DFT results

TaV2N [#12] by PBEsol => near-Fermi-level density of states (DOS, window half-width ≈ 0.2 eV) 0.594 states/eV per atom, average electron speed at the Fermi level 3.217 10⁵ m/s
ZrWGe [Pnma], (100) surface, 14.0 Å film by vdW-DF3-opt1 => near-Fermi-level density of states (DOS, window half-width ≈ 0.2 eV) 0.570 states/eV per atom
Ti2Au [#139], (0 0 1) surface, 5.6 Å slab by r2SCAN => near-Fermi-level density of states (DOS, window half-width ≈ 0.2 eV) 2.435 states/eV per atom
CaMg5Ag2 [#71], (0 1 0) surface, 4.3 Å slab by r2SCAN => near-Fermi-level density of states (DOS, window half-width ≈ 0.2 eV) 0.766 states/eV per atom
Pd2Sn3 [#194], (0001) surface, 6.5 Å slab by mBEEF => near-Fermi-level density of states (DOS, window half-width ≈ 0.2 eV) 0.484 states/eV per atom
Zr2NbIn [P4/mmm], (110) surface, 9.9 Å film by HSE12s+SOC => near-Fermi-level density of states (DOS, window half-width ≈ 0.2 eV) 1.104 states/eV per atom
CaIrSn [#129], (1 0 0) surface, 4.4 Å slab by r2SCAN => near-Fermi-level density of states (DOS, window half-width ≈ 0.2 eV) 0.826 states/eV per atom
Ti2Pd2In, (100) slab, thickness: approx. 11 Å, indexing: ordered cell by vdW-DF-cx (remark: doubtful: the cells may be in different spin or electronic states, so their differences needn't come from the stated change) => near-Fermi-level density of states (DOS, window half-width ≈ 0.2 eV) 1.200 states/eV per atom
Ni7Al [#139], (1 0 0) surface, 8.7 Å slab by PBEsol => near-Fermi-level density of states (DOS, window half-width ≈ 0.2 eV) 1.443 states/eV per atom, degree of spin polarisation around E_F -67.42 %, largest local magnetic moment (spin contribution) 0.662 μ_B
Ag2Cu7 [I4/mmm] by SOGGA => near-Fermi-level density of states (DOS, window half-width ≈ 0.2 eV) 0.305 states/eV per atom
RhPdBi4 [P4/mmm], (101) surface, 11.6 Å film by LDA (remark: doubtful: the k-mesh, or the interpolation on it, may be too coarse) => near-Fermi-level density of states (DOS, window half-width ≈ 0.2 eV) 0.506 states/eV per atom
TaMoB [#63], (0 0 1) surface, 6.3 Å slab by BEEF-vdW => near-Fermi-level density of states (DOS, window half-width ≈ 0.2 eV) 0.558 states/eV per atom